DFT results

1. CdInAlO4 (space group R3m, no. 160), biaxial ε∥ = +1.5%, (0001) plane: PBEsol (remark: doubtful) static k value 10.9